{"compound": "In-Ga-Zn oxide (amorphous, 1:3:6 metal atomic ratio)", "system": "metal with a share of the trapped electrons at an O vacancy holding one H (charge -1; with two electrons trapped on metals)", "method": "HSE06 ΔSCF on r²SCAN geometries", "remark": "not checked against measurements; a learned potential made the glass; without the cell's charged background, about 0.2 eV higher per unit of positive charge; most sites may ionize in a larger cell; some sites aren't minima in HSE06; some sites include a lasting rearrangement of the glass; most sites are probably less stable than at charge +1", "In 3d core-level shift (CLS) averaged over 8 In sites and referenced to the mean In binding energy in the defect-free film [eV]": -0.74, "In 3d XPS binding-energy shift from the element's average in the defect-free film (lowest of 8 sites occupied by In) [eV]": -1.17, "In 3d BE shift vs. the defect-free film's In mean (highest of 8 sites occupied by In) [eV]": -0.22}
{"compound": "monoclinic HfO2", "system": "Nb_{Hf}-H_{i} pair, total spin moment of 0 μB in the 0 charge state and 1 μB in the -1 charge state", "method": "DD-r²SCAN", "remark": "the host also self-traps holes; such values missed their lab check", "emission linewidth at 0 K for hole capture by the -1 charge state [eV]": 0.54}
{"compound": "β-Ga2O3 (010), clean surface", "system": "reaction GaCl3(CH3CN)2* + 3 H* (on O) → Ga vacancy holding 3 H + GaCl3(CH3CN)2(g) at a top Ga atom (originally bonded to 3 O), 1.37 nm^2 surface supercell", "method": "ωB97M-V//r²SCAN+rVV10", "remark": "not checked against measurements; a state may be metastable; the surface is metastable, as it has a lower form", "E_des(etch product) [eV]": 3.48}
{"compound": "Nb adatom on free-standing 1L 1H-WSe2 with a V_W + 3V_Se defect complex of adjacent sites, cut from the upper face", "system": "landing site for approach from below", "method": "r²SCAN+rVV10", "Nb Bader charge [e]": 1.20, "Hirshfeld magnetic moment of Nb [Bohr magnetons]": 0.04, "net spin magnetization [Bohr magnetons]": 1, "r_min(Nb–Se) [Å]": 2.52, "r_min(Nb–W) [Å]": 3.08}
{"compound": "(CH3)2NNH2(ads) on CH2CHCH2-precovered Ir(111) with a CH2CHCH2 areal density of 2.9 × 10^14 cm⁻²", "system": "cell cross-section 1.03 nm^2", "method": "RPBE//rev-vdW-DF2", "remark": "the same calculation in rev-vdW-DF2 missed its lab check on clean surfaces", "chemisorption or physisorption energy (negative if bound) [eV]": 0.86, "change in adsorbate binding energy from the clean surface (positive = weakened, negative = strengthened) [eV]": 1.33}
{"compound": "amorphous ternary oxide containing gallium and zinc in a mole ratio of 5 to 1", "system": "Ga atom (with a share of the trapped electrons; neighbours O at 1.84, 1.92 and 1.98 Å; nearest metal Ga at 2.40 Å; 1.66 Å from the defect) at an O vacancy holding one H (charge -1; as H on metal; the missing O was bonded to 3 Ga; nearest metals Ga at 1.6 Å, Ga at 1.7 Å, Ga at 2.1 Å, Ga at 3.2 Å and Ga at 3.6 Å)", "method": "r²SCAN ΔSCF", "remark": "not checked against measurements; a learned potential made the glass; metals trap two of the electrons; without the cell's charged background, about 0.2 eV higher per unit of positive charge", "ΔBE(Ga 2p) relative to the Ga mean in the defect-free film [eV]": -0.22}
{"compound": "CH3O-precovered (7.8 nm⁻²), Si-terminated NbSi2(10-12) with adsorbed SiH3SiH2SiH2", "system": "cell cross-section 1.53 nm^2", "method": "r²SCAN+rVV10//rev-vdW-DF2", "remark": "the same calculation in rev-vdW-DF2 missed its lab check on clean surfaces; the surface itself rearranges; the layer rearranges into a higher form than its reference, and a lower one may exist; an adsorbed state may be short-lived", "change in adsorbate binding energy from the clean surface (positive = weakened, negative = strengthened) [eV]": 1.88}
{"compound": "monoclinic ZrO2", "space_group": "P21/c, No. 14", "system": "Hf_{Zr}-Ta_{Zr} pair, charge 0, spin 1/2, about C1 symmetry, nucleus: Ta with 7 O at 2.01 to 2.24 Å, part of the defect and with the most spin", "method": "hybrid DFT (HSE06)", "remark": "transition-metal guests' couplings missed their lab check; much of the isotropic part may be the PAW potential's error; the PAW potential made test molecules' isotropic parts too large; the orbital term is left out, and may be large; the isotropic part lacks core polarization; in a test radical the isotropic part was over 25% off the all-electron value", "¹⁸¹Ta hyperfine matrix eigenvalue with the smallest absolute value [MHz]": -284, "intermediate-magnitude principal value of the ¹⁸¹Ta hyperfine coupling tensor [MHz]": -512, "¹⁸¹Ta hyperfine tensor principal value of largest magnitude [MHz]": -532}
{"compound": "amorphous In-Ga-Zn oxide (In:Ga:Zn = 3:2:1)", "system": "In atom (bonded to 6 O at 2.04 to 2.54 Å), defect-free, quenched sample 3", "method": "r²SCAN with semicore states", "remark": "such values missed their lab check, which had only other elements; a learned potential made the glass", "¹¹⁵In quadrupolar coupling constant C_Q [MHz]": -189}
{"compound": "SiO2", "space_group": "P3121, No. 152", "system": "α-quartz structure, (0001)[-12-10] shear, all other stress components relaxed", "method": "HSE06 on r²SCAN geometries", "remark": "the indices depend on the axes' setting, which may be turned 180° about c from the usual one; past the first instability in r2SCAN; on a coarse k-mesh that may miss the band edges", "band gap (at r2SCAN's first peak of stress) [eV]": 7.41}
{"compound": "oxygen in-diffusion at Ru(10-11)", "system": "O overlayer of areal density 4.5 nm⁻² (3 atoms per cell), most weakly held atom penetrating from its optimal site no more than 2.15 Å beneath the surface to its optimal site 2.15 to 4.3 Å beneath it, remainder left adsorbed", "method": "RPBE + harmonic transition-state theory on rescaled rev-vdW-DF2 geometries and vibrations", "remark": "not checked against measurements", "decimal logarithm of the rate constant k in reciprocal seconds at 200 °C": -14.0, "decimal logarithm of the rate constant k in reciprocal seconds at 300 °C": -9.3, "decimal logarithm of the rate constant k in reciprocal seconds at 400 °C": -5.9}
{"compound": "cubic diamond (C)", "system": "Be_{C}-Si_{C} pair, charge -1, spin 1/2, about C3v symmetry, nucleus: Be with 3 C at 1.61 Å and 1 Si at 1.86 Å, part of the defect, 1.86 Å from the atom with the most spin", "method": "hybrid DFT (HSE06)", "principal hyperfine value of Be-9, smallest in magnitude [MHz]": -12.8, "⁹Be hyperfine tensor principal value intermediate in absolute size [MHz]": -12.8, "largest-magnitude principal ⁹Be hyperfine value [MHz]": -29.3}
{"compound": "bare rutile TiO2(110)", "system": "ordered monolayer of the thiol C7H8S (R-SH → RS* + H*, R = benzyl, H* on a surface anion), 2.61 molecules per nm², 1 per cell", "method": "rev-vdW-DF2", "remark": "this kind of calculation missed its lab check; sensitive to the slab's thickness", "coating thickness t (highest atom of the surface before coating to highest atom of the monolayer, H ignored) [Å]": 4.3}
{"compound": "clean GaSb(110) surface", "system": "etch step *SbH2 + *SbH → *Sb + SbH3(g) (SbH3 forming from SbH2 and a neighbouring SbH; once the site has reacted with 3 HCl), supercell cross-section 1.58 nm²", "method": "RPBE//r²SCAN+rVV10", "remark": "not checked against measurements; the initial surface may have a lower form; the path doesn't form the gaseous product", "activation energy [eV]": 1.29}
{"compound": "fluorinated α-Al2O3 (0001) surface with an F coverage of 10.2 nm⁻²", "system": "ligand transfer F* + AlCl(CH3)2 → Cl* + AlF(CH3)2, which hands Cl to a top Al atom (originally bonded to 2 O and 2 F; already with 1 Cl in place of as many F), 1.37 nm^2 surface supercell", "method": "r²SCAN+rVV10", "remark": "not checked against measurements; the starting surface has a lower form", "adsorption energy before reaction (negative if bound) [eV]": -1.76, "reaction energy from the separated reactants to the separated products [eV]": 1.07}
{"compound": "hafnon (HfSiO4)", "system": "B_{Si}-N_{O} pair, minimum-energy configuration at every charge state", "method": "DFT (r2SCAN)", "remark": "the supercell may bias an open shell's anisotropy; not checked against measurements", "formation energy shift per percent of tensile biaxial (001) strain, q = -1, at EF = EV [meV/%]": 43, "strain derivative of the defect formation energy for uniaxial stress along [100] (tensile strain positive), charge state -1, EF at the VBM, minimum over defect orientations [meV/%]": -2, "formation energy change per unit tensile strain under [100] uniaxial stress, highest value over orientations, q = -1, EF at the valence band maximum [meV/%]": 43}
{"compound": "a CuInP2S6-type monolayer of CuYP2Se6", "system": "in a form with the mobile ion in the middle plane, moved towards the phosphorus, on the polar form's lattice", "method": "DFT-PBEsol", "remark": "not checked against measurements", "ΔE relative to the polar state [meV per 10-atom cell]": 8.17}
{"compound": "silver at the symmetric [-111] tilt boundary Σ7 (321) of fcc rhodium", "system": "replacing Rh, 3.7 solute atoms per nm²", "method": "DFT (r2SCAN)", "remark": "the solute changed the boundary's structure", "minimum Ag-Rh internuclear distance [Å]": 2.73, "q_Bader(Ag solute) [e]": 0.11, "dilation normal to the GB plane relative to the clean GB [Å]": 0.19}
{"compound": "atomic Cl adsorbed on Si-terminated CoSi2(111) precovered with 4.0 (Cp) per nm²", "system": "cell cross-section 1.49 nm^2", "method": "r²SCAN+rVV10//rev-vdW-DF2", "remark": "the same calculation in rev-vdW-DF2 missed its lab check on clean surfaces; the surface itself rearranges; the layer rearranges into a lower form than its reference", "chemisorption or physisorption energy (negative if bound) [eV]": -3.47}
{"compound": "HI on Mo(110) precovered with 1.7 ethylbenzene molecules per nm²", "system": "1.75 nm² cell, PhEt: ethylbenzene", "method": "RPBE//rev-vdW-DF2", "remark": "the same calculation in rev-vdW-DF2 missed its lab check on clean surfaces; an adsorbed state may be short-lived; the search may have missed a lower arrangement of the layer; the clean surface's cell may differ in width", "change in adsorbate binding energy from the clean surface (positive = weakened, negative = strengthened) [eV]": 0.31}
{"compound": "2×1 reconstruction of clean Si0.5Ge0.5(001)", "system": "gain peak (mostly the Si-H stretch of SiH2 bonded to C and Si) in the infrared difference spectrum (after less before, reacting groups only, field normal to the surface, 20 cm-1 line width) of the step SiH3CH3(g) → SiH2CH3* + H* (at the two atoms of one dimer (bare Si and bare Si)), supercell cross-section 2.5 nm²", "method": "r²SCAN+rVV10", "remark": "the product may have lower forms", "harmonic vibrational wavenumber ν̃ [cm^-1]": 2193}
{"compound": "N on O's site near the interface of amorphous Al2O3 on amorphous InGaZnO4", "system": "6.6 Å into the amorphous InGaZnO4 from interface 2, at a site bonded to 2 Ga + 1 In + 1 Zn, Fermi level at the VBM of amorphous InGaZnO4, against N2 molecules and O2 molecules", "method": "hybrid DFT (HSE06)", "remark": "one site in one model; includes a wider rearrangement of the stack; not converged with the cell's size; its depth differs with its charge; not checked against measurements", "E_f (q = +1) [eV]": 2.97}
{"compound": "Si3H8 adsorbed on Ru/Si-terminated CsCl-type RuSi(110) precovered with 7.2 Cl per nm²", "system": "0.97 nm² cell", "method": "rev-vdW-DF2", "remark": "the surface itself rearranges; the layer rearranges into a higher form than its reference, and a lower one may exist; it may split as it lands", "shortest adsorbate-surface Si-Si bond length [Å]": 2.41, "minimum adsorbate–surface Si–Ru distance [Å]": 2.48, "minimum adsorbate–surface H–Ru distance [Å]": 1.68, "length of the longest Si-H bond within the adsorbed species [Å]": 1.80, "r_max(Si–Si), adsorbate-internal bonds [Å]": 2.62}
{"compound": "ZnO", "system": "point defect Fe_{Zn}, total spin moment of 5 μB in the +1 charge state and 4 μB in the 0 charge state", "method": "DD-r²SCAN", "remark": "from an extrapolated curve; such values missed their lab check", "E_rel (q = 0, from the q = +1 geometry) [eV]": 0.98, "S (q = 0, from the q = +1 geometry)": 17}